At the BEEF-vdW level, MnNi3Sn8 (No. 89) (remark: doubtful: it includes the strain energy of another functional's geometry) shows a ΔH_mix relative to NiSn2 (I4/mcm) and MnSn2 (I4/mcm) of 7.724 meV per atom.